Calculated properties

| Compound | Case | Method | Average Co-C bond distance [Å] | Shortest intermolecular carbon–hydrogen contact distance [Å] | Shortest intermolecular carbon–carbon contact distance [Å] | Shortest intermolecular hydrogen–hydrogen contact distance [Å] | Shortest intermolecular cobalt–carbon contact distance [Å] |
|---|---|---|---|---|---|---|---|
| solid Co(C12H12) (C12H12 has SMILES c1c[cH-]c(CCc2ccc[cH-]2)c1) | molecular crystal, space group P-3c1, 18 formula units per primitive cell | rev-vdW-DF2 | 2.087 | 2.64 | 3.47 | 2.34 | 3.97 |